gallium(II) sulfide (P6<sub>3</sub>mc), free-standing 2D crystal, 3-layer stack; PBEsol+D3; calculated smallest direct gap: 1.867 eV; vs measured: bulk GaS (phase not stated): smallest direct gap 3.05 eV (single crystal, 77 K)
W<sub>3</sub>MoS<sub>6</sub>Se<sub>2</sub> (Cm), free-standing 2D crystal, 2-layer stack; optB88-vdW; calculated smallest direct gap: 1.441 eV